Q: What does HSE06 hybrid DFT give for a Si dangling bond (backed by two N and one O) with added O near the interface of Si2N2O on Si(001) (3.4 Å into the a-Si2N2O from interface 2) (remark: one site in one model; the passivant also bonds to other atoms)?
A: The net spin polarization N↑ − N↓ in charge state -1 is 0.00 Bohr magnetons, the minimum bond length at the O atom (O–Si bond), charge state -1 is 1.577 angstrom and the Q(O) from IAO analysis, charge state -1 is -0.92 e.

Task: estimate the r²SCAN ΔSCF on r²SCAN+rVV10 geometries result for a surface Hf atom (bonded to 6 O, and to F of the adsorbate; 1.9 Å below the adsorbate-free surface's top heavy atom; one of 2 alike) beside reacted NF3 (split into FNO (with O from the slab, with no bond to the surface) and 2 × F (on Hf)) on hydroxyl-terminated monoclinic HfO2 (-111) (terminal OH: 2.3 nm⁻², bridging OH: 2.3 nm⁻², H2O: 2.3 nm⁻²) (surface coverage 0.76 nm⁻²) (remark: its lab check passed, but had no case like this; other products may be lower; less sure for a transition metal in a compound).
Answer: Hf 4f7/2 chemical shift referenced to the substrate's own Hf 4f7/2 line 0.13 eV, Hf 4f7/2 XPS shift due to initial-state effects, measured from the substrate's own peak -0.14 eV and core-hole screening contribution to the Hf 4f7/2 BE shift relative to the substrate signal 0.27 eV

Q: What does HSE06 hybrid DFT give for the Cu–Hf complex (Cu_i–Hf_Si) in quartz (O2Si) in P3221 (charge +2, spin 1/2, about C1 symmetry, nucleus: Si with 4 O at 1.57 to 1.68 Å, 2.77 Å from the atom with the most spin) (remark: the isotropic part lacks core polarization)?
A: The isotropic HFCC of ²⁹Si is 3.19 MHz and the b(²⁹Si) (A∥ = a + 2b) is -0.51 MHz.

Task: estimate the r2SCAN meta-GGA result for cleavage on the (100) plane of InP in F-43m (fracture surfaces ending in P and In layers respectively, originally 1.48 Å apart) (remark: may depend on the slab's thickness).
Answer: largest local moment μ_max in the unrelaxed, widely separated halves 0.31 Bohr magnetons

Q: What does HSE06 hybrid DFT give for Ir at the Ti position (IrTi) in tetragonal O3SrTi (charge +2, spin 3/2, about C1 symmetry, nucleus: O with 1 Ir at 1.92 Å, 1 Ti at 2.06 Å and 2 Sr at 2.69 to 2.72 Å, 1.92 Å from the atom with the most spin) (remark: some of the distortion may be the host's own)?
A: The isotropic part of the ¹⁷O hyperfine tensor is -4.13 MHz, the A_dip(¹⁷O) (A∥ = A_iso + 2A_dip) is 5.22 MHz, the ¹⁷O quadrupole coupling constant is -5.33 MHz, the nuclear quadrupole coupling asymmetry η is 0.02, the Voronoi spin population of the atom is 0.181 electrons and the s-orbital spin population in the atom's PAW sphere is 0.003 electrons.

Task: estimate the transition-state theory on HSE06-D3(BJ)//r²SCAN+rVV10 with a ωB97M-V cluster correction result for the etch step (*N)2(*NH)SiCl + HF(g) + HF(g) → (*N)2SiClF + *NH2 + HF(g) (HF breaking the Si-N back bond (to *NH), with a second HF as the proton's relay) on β-Si3N4(0001) with a mixed termination of 6.0 NH and 6.0 Cl per nm² (in-plane cell area of 1.50 nm²) (remark: r2SCAN+rVV10 missed its lab check on barriers; a higher saddle may lie on the way; the path runs on past a lower adduct; the products lie above the transition state; this method's largest rise lies between other states).
Answer: log₁₀ of the surface reaction rate constant k (s⁻¹) from the adsorbed state at 25 °C -17.5, log₁₀ of the surface reaction rate constant k (s⁻¹) from the adsorbed state at 250 °C -5.0 and log₁₀ of the surface reaction rate constant k (s⁻¹) from the adsorbed state at 600 °C 1.7

Task: estimate the ωB97M-V//ωB97X-D3(BJ) result for the gas-phase ion-pair formation e⁻ + InMe2(iPr-amd) → InMe2⁺ + iPr-amd⁻ + e⁻ (iPr-amd: N,N'-diisopropylacetamidinato) (remark: not checked against measurements).
Answer: thermodynamic threshold (T = 0 K) 7.69 eV

Task: estimate the HSE06 hybrid DFT result for the Al–Al complex (AlC–AlC) in diamond (C) (minimum-energy configuration at every charge state).
Answer: formation energy change ΔE_form at the VBM for defect charge +1 and a -1.5% hydrostatic change in cell volume 707 meV, formation energy change ΔE_form at the VBM for defect charge +1 and a +1.5% hydrostatic change in cell volume -694 meV, strain-induced change in formation energy of the defect in charge state +1 with the Fermi level at the valence band maximum, most favourable orientation, (001) biaxial strain of -2% 1680 meV, strain-induced change in formation energy of the defect in charge state +1 with the Fermi level at the valence band maximum, most favourable orientation, (001) biaxial strain of +2% -1474 meV, formation energy at -1% strain under [110] uniaxial stress relative to the unstrained crystal, charge state +1, energetically most favourable orientation, Fermi level at the valence band maximum 325 meV and formation energy at +1% strain under [110] uniaxial stress relative to the unstrained crystal, charge state +1, energetically most favourable orientation, Fermi level at the valence band maximum -515 meV

Task: estimate the HSE06 hybrid DFT result for Fe on Mg's site in MgO in Fm-3m (net spin 4 μB at charge 0 and 3 μB at charge -1).
Answer: ΔQ (0/-1) 1.19 amu^½ Å and maximum atomic displacement between charge states 0 and -1 0.13 angstrom

Q: What does transition-state theory on PBEsol with r²SCAN+rVV10's prefactor give for an isolated Al adatom at the B-type step (triangular microfacet) on Au(111) (remark: the same calculation in r2SCAN+rVV10 missed its lab check on barriers; the adatom is metastable, as it's lower once it enters or rearranges the surface)?
A: The terrace hopping rate per path at 25 °C is 4.6e+10 s⁻¹ and the terrace hopping rate per path at 100 °C is 1.1e+11 s⁻¹.

Q: What does r2SCAN meta-GGA give for P_Si + H near the Si3N4/Si(001) interface (at a depth of 1.2 Å in the Si from interface 1) (remark: one site in one model; not checked against measurements)?
A: The defect binding energy (positive if binding is favorable) relative to H_i placed 8.5 Å inside the Si, with the Fermi energy at the VBM of Si is 0.56 eV, the binding energy EB (reference: H interstitial 8.5 Å into the Si, EF = (EC + EV)/2 in Si, positive means bound) is 1.32 eV and the Eb (relative to H_i at 8.5 Å depth in Si, EF = EC of Si, positive if bound) is 1.80 eV.

Task: estimate the rev-vdW-DF2 result for TiI4 adsorbed on Si-terminated C54-TiSi2(111) precovered with 3.7 N(CH3)2 per nm² (1.36 nm² cell) (remark: this method missed its lab check on clean surfaces; an adsorbed state may be short-lived; it binds differently on the clean surface).
Answer: adsorption energy difference from the bare surface (positive if weaker) 0.71 eV

Q: What does r²SCAN+rVV10 on rescaled r²SCAN geometries give for S trapped at a vacancy in Ta in P42/mnm (lowest-energy Ta site, S coordinated by 8 Ta) (remark: not checked against measurements; includes the vacancy's move to another kind of site)?
A: The interstitial S–vacancy binding energy without zero-point correction (positive = attractive) is 3.28 eV and the trapping energy of interstitial sulfur at the vacancy (positive if trapping is favourable, including r2SCAN zero-point energy) is 3.31 eV.

Q: What does PBEsol on r²SCAN geometries give for Pd diffusion via vacancies in Si2Zr in Cmcm (Si-site substitution with a V_Si partner, c < a < b setting) (remark: not checked against measurements)?
A: The solute–vacancy binding energy (positive = attractive) is -0.25 eV.

Task: estimate the r²SCAN on HSE06 geometries result for Pt at the Hf position (PtHf) in ordered Hf0.5Zr0.5O2 in Pc (polar orthorhombic phase, Hf and Zr in alternate (001) planes, charge +1, spin 1/2, about C1 symmetry, nucleus: Zr with 7 O at 2.01 to 2.38 Å, 2.38 Å from the atom with the most spin) (remark: not checked against measurements).
Answer: ⁹¹Zr quadrupole coupling constant CQ -44.4 MHz

Q: What does RPBE//r²SCAN+rVV10 give for the removal of one surface atom as SiF(g) on initially bare 4H-SiC(11-20) after adsorption of 7.5 F per nm² (cell area 1.07 nm²) (remark: not checked against measurements; an upper bound)?
A: The ΔE_rem (minimum over sites found, any ligands supplied by the surface) is 3.25 eV.

Task: estimate the r²SCAN+rVV10 result for a surface N atom (bonded to H and 3 Ga; level with the adsorbate-free surface's top heavy atom) beside reacted HCl (split into Cl (on Ga) and H (on N)) on clean GaN(10-10) slab (surface coverage 1.01 nm⁻²) (remark: other products may be lower).
Answer: bond length d(N-H) 1.02 angstrom, d_min(N–Ga) 1.93 angstrom and largest bond length d(N–Ga) 1.95 angstrom

Q: What does r2SCAN meta-GGA give for a •N≡Ga3 center near the Si3N4 interface with polar Al0.25Ga0.75N surfaces (0.9 Å into the Al0.25Ga0.75N from interface 2, the N face, (000-1), of Al0.25Ga0.75N against Si3N4, total charge 0, reaction: N-H → bare N + H on a nearby anion) (remark: one path at one site in one model; only H's modes are counted; not checked against measurements)?
A: The ΔE_ZPE‡ (forward, H) is -0.147 eV, the zero-point energy correction to the forward activation energy, with deuterium is -0.104 eV, the ΔE_ZPE,rev (H) is -0.136 eV, the zero-point correction to the reverse barrier with deuterium is -0.096 eV, the ZPE correction to ΔE_rxn with ordinary hydrogen (protium) is -0.011 eV and the reaction-energy shift from zero-point motion for ²H is -0.008 eV.

Task: estimate the r2SCAN meta-GGA result for Be at the Ga position (BeGa) in monoclinic Ga2O3 (charge -1, at a 4-fold site of Ga, Cs symmetry, atom: the defect's Be, with 4 O as neighbours).
Answer: highest local vibrational mode (LVM) frequency with only this atom allowed to move 687 cm^-1, single-atom vibrational frequency along the axis of intermediate stiffness with all other atoms frozen 605 cm^-1 and lowest principal Einstein frequency of the atom with the rest of the lattice held fixed 452 cm^-1

Q: What does r²SCAN ΔSCF on r²SCAN+rVV10 geometries give for a surface W atom (bonded to H, O and 10 W, and to O of the adsorbate; 1.1 Å below the adsorbate-free surface's top heavy atom) beside the adsorbed product of the step H2O → OH* + H* (H2O dissociates at a bond to H) on W(110), with half a layer of O in threefold hollows (2×1) (coverage 0.88 per nm²) (remark: its lab check passed, but had no case like this; the product may have lower forms)?
A: The W 4f7/2 core-level binding energy relative to EF (calibrated against one experimental peak) is 31.76 eV, the W 4f7/2 chemical shift referenced to the substrate's own W 4f7/2 line is 0.37 eV, the W 4f7/2 XPS shift due to initial-state effects, measured from the substrate's own peak is 0.49 eV and the core-hole screening contribution to the W 4f7/2 BE shift relative to the substrate signal is -0.12 eV.

Task: estimate the DFT (PBEsol) result for a perovskite cell of 8 BaZrO3 units with co-substitution of 1 Zr by Y and 1 O by F (clamped single-domain crystal at 0 K, lowest-energy atomic arrangement found, optimized at zero stress, space group Cm, referred to pseudocubic axes a ≤ b ≤ c) (remark: not checked against measurements; the cell is polar, so this may be a frozen ferroelectric's response).
Answer: large-signal εr (E ∥ a, ±1 MV/cm) 53.8, ΔPa at E = 1 MV/cm (stiffer polarity) 4.65 μC cm⁻², stored energy density at 1 MV/cm along a (stiffer field polarity) 2.30 J/cm³, P_ind at 1 MV/cm along the more polarizable of +a and −a 4.71 μC cm⁻² and stored energy density at 1 MV/cm along a (softer field polarity) 2.34 J/cm³

Task: estimate the HSE06 on r²SCAN geometries result for a Ga atom (bonded to 4 O; 2.28 Å from the defect) at an O vacancy (charge +2; the missing O was bonded to 1 In, 2 Ga and 1 Zn; nearest metals Zn at 2.2 Å, Ga at 2.3 Å, Ga at 2.3 Å, In at 2.5 Å and Ga at 3.3 Å) in amorphous oxide with a metal composition of In:Ga:Zn = 2:3:1 (remark: such values missed their lab check; a learned potential made the glass; includes a lasting rearrangement of the glass).
Answer: C_Q (e²qQ/h) of ⁷¹Ga -17.4 MHz

Task: estimate the DFT (PBEsol) result for the band of the symmetric C-H stretch of CH3 bonded to O (one mode per cell) at the reacting site before the step OMe* → O* + CH3* (earlier: OMe is adsorbed alone) on Ru(0001) with no preadsorbed species (simulation cell of 1.0 nm²) (remark: such values missed their lab check in r2SCAN+rVV10).
Answer: band position (harmonic approximation) 2931 cm^-1

Task: estimate the r2SCAN meta-GGA result for an Mo atom inserted into amorphous ZrO2 (charge state q = +6, lowest-energy site per supercell, averaged over supercells) (remark: a learned potential made the glass).
Answer: Bader charge on the Mo atom 2.83 e and spin moment of the whole cell (N↑ − N↓) 0.0 Bohr magnetons